Within r²SCAN+U, Li6NpO6 (R-3m, rhombohedral) is found to have a shortest Li–O distance of 1.94 Å and a shortest Np–O distance of 2.08 Å.